Calculated properties

Compound; Symmetry; Functional; Remark; Result
K2PdS2; Cmc21; PBEsol; -; ΔHf -0.94 eV per atom
Ta2WTi2C5; P3m1; PET-OMat-S (machine-learned potential); doubtful: the cell is unstable against strain in DFT; "elastic constant C44 9.98 GPa; VRH Poisson's ratio 0.381"
IrPt2Fe; Pmmm; r2SCAN; "not the ground state; doubtful"; lowest Γ-point phonon frequency excluding acoustic modes (imaginary reported as negative) 86.17 1/cm
RuIrNiAl3; P3m1; r2SCAN; -; "basal-plane resistivity due to electron-phonon scattering at 300 K 8.847 μΩ·cm; phonon-limited electrical resistivity ρc at 300 K 8.315 μΩ·cm; electron-phonon coupling constant λ 0.221; conduction-electron mean free path at 300 K 29.26 nm"